Compound; Space group; Case; Theory; Calculated energy gap [eV]
GaB₃N₃P; Pmm2; -; SCAN; 1.81
LiBiZr2Se6; Pmm2; at 0.5 GPa; PBE0; 1.73